PET-OMat-S (machine-learned potential) gives Na2HgBr2I2 in P1 (on the lattice of Ag2HgBr2I2) a frequency of the lowest Γ-point optical mode (negative values denote imaginary frequencies) of 27.33 1/cm.
r2SCAN+rVV10 predicts that monoclinic Na4H2O2BrCl in Pm ([010] axis strained uniaxially by -1%) has a calculated lowest direct bandgap of 4.144 eV.
TM gives trigonal Hf6N2O in P-31m (at 7.5 GPa) an average volume per atom of 14.5 A^3/atom.
rSCAN predicts that tetragonal ZrTa2N in P4/nmm (remark: doubtful: it includes the strain energy of another functional's geometry) has a formation energy of -0.96 eV/atom.
r2SCAN+rVV10 gives tetragonal MgV2Rh3 in P4/mmm a calculated band gap Eg of 0.00 eV.
HISS gives NaYSSe in R3m a K0 of 46 GPa.
r2SCAN+rVV10 predicts that orthorhombic Ag2CdSnSe2Te2 in Fmm2 has a formation energy of -0.29 eV/atom.
DFT-PBEsol gives monoclinic MnHgCl2 in C2/m a total magnetic moment per atom of 0.00 μB per atom.
rMS-RPBEl predicts that V2Cu2C in R-3m has an electronic density of states near the Fermi level (within about 0.2 eV) of 0.760 states/eV per atom.
DFT-PBEsol gives rhombohedral Na2LiRhCl6 in R3 a frequency of the lowest Γ-point optical mode (negative values denote imaginary frequencies) of 58.67 1/cm.
G0W0+BSE predicts that cristobalite-type BAsO4 in I-4 has a binding energy of the lowest zero-momentum exciton of 1.820 eV, a lowest bright exciton energy of 6.673 eV and a BSE refractive index at 589 nm of 1.706. In the lab, BAsO4 (I-4) shows a refractive index of 1.68 (tetragonal, at 589 nm).
PET-OMAD-S (machine-learned potential) predicts that AgGa3 in P4/mmm has a formation energy of 0.05 eV/atom.